Calculated properties

Compound & System & Functional & Remark & Result \\
\hline
gas-phase ligand exchange between GeCl₃CH₃ and Al(CH₃)₃ to form GeCl₂(CH₃)₂ and Al(CH₃)₂Cl & - & PBE0-D3(BJ)//ωB97X-D3(BJ) & not checked against measurements & activation enthalpy at 298 K (from separated reactants, singlet path) 44.0 kJ/mol \\
gas-phase protolysis MgCp2 + HCl → MgCpCl + CpH & - & r²SCAN-D4//ωB97X-D3(BJ) & the same calculation in ωB97M-V missed its lab check on activation energies; a lower saddle may exist & activation enthalpy at 298 K (from separated reactants, singlet path) 10.3 kJ/mol \\
the gas-phase addition MoOCl4 + HBr → Mo(OH)BrCl4 & - & CCSD(T)//ωB97X-D3(BJ) & not checked against measurements; its basis overbinds saddles with such heavy atoms, so the barrier is probably too low & activation enthalpy at 298 K (from separated reactants, singlet path) 107.9 kJ/mol \\
gas-phase addition of SiH₂Cl₂ to VOCl₃ to form V(SiH₂ClO)Cl₄ & - & r²SCAN-D4//ωB97X-D3(BJ) & not checked against measurements & activation enthalpy at 298 K (from separated reactants, singlet path) 98.1 kJ/mol \\
gas-phase protolysis ScCp2Cl + HCl → ScCpCl2 + CpH & - & PBE0-D3(BJ)//ωB97X-D3(BJ) & the same calculation in ωB97M-V missed its lab check on activation energies; the saddle lies below the separated products & activation enthalpy at 298 K (from separated reactants, singlet path) -6.4 kJ/mol \\
the gas-phase oxygen transfer Ir(hfac)(CO) + N2O → IrO(hfac)(CO) + N2 & hfac: hexafluoroacetylacetonate & r²SCAN-D4//ωB97X-D3(BJ) & the same calculation in ωB97M-V missed its lab check on activation energies; strong spin-orbit coupling is left out; a far lower saddle may exist & activation enthalpy at 298 K (from separated reactants, triplet path) 64.2 kJ/mol \\
the gas-phase protolysis GeH3OCH3 + CH3OH → GeH2(OCH3)2 + H2 & - & PW6B95-D3(BJ)//ωB97X-D3(BJ) & the same calculation in ωB97M-V missed its lab check on activation energies & activation enthalpy at 298 K (from separated reactants, singlet path) 138.3 kJ/mol \\
the gas-phase ligand exchange TaH3Cp2 + SiH2Cl2 → TaH2Cp2Cl + SiH3Cl & - & PBE0-D3(BJ)//ωB97X-D3(BJ) & not checked against measurements; part of the path wasn't followed, so the barrier may be higher & activation enthalpy at 298 K (from separated reactants, singlet path) 75.3 kJ/mol \\
gas-phase reaction WOF₄ + HBr → WOBrF₃ + HF & - & PW6B95-D3(BJ)//ωB97X-D3(BJ) & the same calculation in ωB97M-V missed its lab check on activation energies & activation enthalpy at 298 K (from separated reactants, singlet path) 46.6 kJ/mol \\
gas-phase exchange SiHCl₃ + Si(CH₃)₃(N(CH₃)₂) = SiHCl₂N(CH₃)₂ + SiCl(CH₃)₃ & - & PW6B95-D3(BJ)//ωB97X-D3(BJ) & not checked against measurements; part of the path wasn't followed, so the barrier may be higher & activation enthalpy at 298 K (from separated reactants, singlet path) 78.4 kJ/mol \\
gas-phase oxidative addition of CH₃CH₂I to the iridium complex Ir(hfac)(CO), yielding Ir(C₂H₅)(hfac)I(CO) & hfac: hexafluoroacetylacetonate & PBE0-D3(BJ)//ωB97X-D3(BJ) & the same calculation in ωB97M-V missed its lab check on activation energies; backside and radical paths weren't searched & activation enthalpy at 298 K (from separated reactants, singlet path) -78.1 kJ/mol \\
gas-phase ligand exchange between MoF₅ and SiH₂Cl₂ to form MoHF₄ and SiHCl₂F & - & ωB97M-V//ωB97X-D3(BJ) (ωB97X-V for some structures) & not checked against measurements & activation enthalpy at 298 K (from separated reactants, doublet path) 34.2 kJ/mol \\